DFT results

ωB97M-V/SMD//B3LYP-D4 with no outer waters gives [MoO(C3H2O4)(H2O)3](aq) (distorted octahedral, singlet, ligand bound by 2 carboxyl O; ligand, in any protonation state: malonate) a Wiberg bond order from Mo to the ligand's carboxyl O of 0.46, a Wiberg bond order from Mo to oxo of 1.99, a lowest Wiberg bond order from Mo to water of 0.17 and a highest Wiberg bond order from Mo to water of 0.33.
PBEsol gives Si diffusion along the Σ19 (116)[1-10] symmetric tilt grain boundary in bcc W (remark: the same calculation in r2SCAN missed its lab check; may depend on the cell's width) an activation energy in the easiest direction minus the bulk's of -3.38 eV and an activation energy in the easiest direction minus the bulk's, plus the segregation energy of -5.45 eV.
ωB97M-V//r²SCAN+rVV10 gives the reaction Zr* + 4 F* + 4 Htfac(g) → Zr vacancy + Zr(tfac)4(g) + 4 HF(g) (tfac = trifluoroacetylacetonate) at a top Zr atom (originally bonded to 6 F; already out on the surface, 6.4 Å from its lattice site) on m-ZrO2(-111) fluorinated to 18.0 F per nm² (reconstructed surface, 1.33 nm² cell) (remark: r2SCAN+rVV10 missed its lab check on which materials etch; the surface has many rebuilt forms, and lower ones may exist; the surface is metastable, as it has a lower form) an overall reaction energy per atom removed of 1.92 eV.
PBEsol on HSE06 geometries gives Cd on In's site in bixbyite In2O3 in Ia-3 (charge 0, spin 1/2, on the In site with 6 O at a mean 2.19 Å, about C2 symmetry, nucleus: O with 1 Cd at 2.14 Å and 3 In at 2.19 to 2.24 Å, with the most spin, mean of 2 alike) an isotropic ¹⁷O hyperfine coupling a of -16.5 MHz, an axial ¹⁷O hyperfine coupling b (A∥ = a + 2b) of -30.3 MHz, a quadrupole coupling eQVzz/h of ¹⁷O of -3.81 MHz and a net spin on the atom (in its Voronoi cell) of 0.193 electrons.
LAK with a full core hole on r²SCAN geometries predicts that an O atom (neighbours Ga at 1.95 Å (which has 6 O), In at 2.00 Å (4 O), In at 2.08 Å (5 O)) in a-In-Ga-O (cation ratio In:Ga = 3:1) (defect-free quenched configuration #5, spectral broadening 1 eV, measured ZnO peak used as the energy calibration standard) (remark: such values missed their lab check; a learned potential made the glass) has a peak energy of the O K-edge absorption (5th of 5 peaks) of 544.2 eV.
r2SCAN gives Ba on the Hf site in zircon-type HfSiO4 (remark: this charge state isn't settled) a distance from the Ba atom to its nearest neighbour, O (charge -1) of 2.34 Å, a displacement of the Ba atom from the lattice site (charge -1) of 0.04 Å, a distance from the Ba atom to its nearest neighbour, O (charge -2) of 2.38 Å and a displacement of the Ba atom from the lattice site (charge -2) of 0.01 Å.
r²SCAN-D4/SMD//B3LYP-D4 with 12 explicit outer waters predicts that the aqueous equilibrium [Pb(SO4)(H2O)3] + SO4²⁻ + H2O ⇌ [Pb(SO4)2(H2O)4]²⁻ (ligand, in any protonation state: sulfate) (remark: the same calculation in ωB97M-V/SMD missed its lab check; the method's mean absolute error on like measurements is 2.9 log units) has a log10 of the binding constant at 25 °C of 2.5.
PW6B95-D3(BJ)//ωB97X-D3(BJ) predicts that the abstraction reaction Hf(CH3O)4 + NH2 → Hf(CH3O)3(HCHO) + NH3 in the gas phase (remark: the same calculation in ωB97M-V missed its lab check on activation energies) has an activation enthalpy at 298 K (from separated reactants, doublet path) of -24.1 kJ/mol.
HSE06 ΔSCF on r²SCAN+rVV10 geometries predicts that a Cl atom (in Cl3Zr; bonded to Zr, and to Hf of the surface; one of 2 alike) of the adsorbed product of the step ZrCl4 → ZrCl3* + Cl* on bare monoclinic HfO2(-111) (coverage 0.76 per nm²) (remark: not checked against measurements; the product may have lower forms) has a core-level Cl 2p3/2 binding-energy shift (relative to Cl bonded to Zr in gaseous ZrCl4) of -1.54 eV.
r²SCAN+rVV10 gives a C atom (in C6H8N, which has no bond to the surface; bonded to H and 2 C; one of 5 alike) of reacted aniline (turned into C6H8N (with H from the slab, with no bond to the surface)) on GaN(0001) with 0.75 ML OH and 0.25 ML H2O together capping every top Ga atom (θ = 0.95 nm⁻²) (remark: the slab has an unscreened polarization field; the surface is metastable, as it has a lower form; other products may be lower) a bond length C-H of 1.08 Å, a bond length C-C of 1.39 Å and a height above the adsorbate-free surface's top heavy atom of 4.4 Å.
HSE06-D3(BJ) on r²SCAN+rVV10 geometries gives monolayer H-WTe2 on a polar α-In2Se3-type Ga2S3 monolayer (1×1 on 1×1 cells, the polar layer strained to fit, as the polar layer's dipole switches from away from H-WTe2 to toward it) (remark: not checked against measurements) a change in energy of 1.99 meV/Å² and a change in the electrostatic potential step (vacuum above minus below) of 3.289 V.
r²SCAN with semicore states predicts that the 12 In atoms in amorphous 1:3:2 indium-gallium-zinc oxide (defect-free, melt-quenched sample 6) (remark: such values missed their lab check, which had only other elements; a learned potential made the glass) has a mean size of the quadrupole coupling C_Q of ¹¹⁵In (over all) of 233 MHz, a mean size of the quadrupole coupling C_Q of ¹¹⁵In (over the 6 bonded to 5 O) of 281 MHz and a mean size of the quadrupole coupling C_Q of ¹¹⁵In (over the 6 bonded to 6 O) of 184 MHz.